Computed values

monoclinic Lu6Se5 in C2/m, #12; PBEsol (remark: without LO-TO splitting); highest zone-center phonon frequency 205 cm-1
orthorhombic ordered Ba0.5Ca0.5Zn2As2 in Cmmm, #65; SevenNet-0 (machine-learned potential) (remark: without LO-TO splitting); highest zone-center phonon frequency 179 cm-1
tetragonal Hf2FeIn in P4/mmm, #123; PET-OMat-S (machine-learned potential) (remark: without LO-TO splitting); highest zone-center phonon frequency 164 cm-1
cubic ordered Ta0.25Nb0.75Co2Al in Pm-3m, #221; MACE-MPA-0 (machine-learned potential) (remark: without LO-TO splitting); highest zone-center phonon frequency 338 cm-1